Simulation summary

- PaAsS₄ in C2: hybrid DFT (HSE06) computed direct band gap 2.22 eV, computed band-gap energy (incl. SOC) 1.98 eV, computed direct band gap with SOC 2.05 eV